DFT results

r2SCANh gives Er4Cu(C2O4)2(HPO3)4(OH)·7H2O in P1 (remark: 4f moments left out) a net magnetic moment of 0.0 μB per atom.
PBE gives BeMgSi in P63/mmc a net magnetic moment of 0.0 μB per atom.
r2SCAN predicts that La2CN3Cl in Cmmm has a net magnetic moment of 0.0 μB per atom.
r2SCAN gives Rh3ScSr2 in Immm a net magnetic moment of 0.0 μB per atom.
r2SCAN gives Ba3ErRhO6 in R-3c (remark: 4f moments left out) a net magnetic moment of 0.0 μB per atom.
r2SCAN predicts that NbPbS2 in P-3m1 has a net magnetic moment of 0.0 μB per atom.
r2SCAN+rVV10 predicts that BeTlPS4 in I-4 has a net magnetic moment of 0.0 μB per atom.
r2SCAN gives Al2Ni2Si in P-3m1 a net magnetic moment of 0.0 μB per atom.